{"compound": "1T'-MoTe2 (001) on ZnSnF6 (01-12)", "method": "r²SCAN+rVV10", "remark": "this method failed a lab check: work of separation", "work of separation [J/m²]": 0.20}
{"compound": "MgRh on GaN(0001)", "method": "r²SCAN with HSE06 band edges", "remark": "this method failed its lab check", "electron barrier [eV]": 1.27, "hole barrier [eV]": 1.88}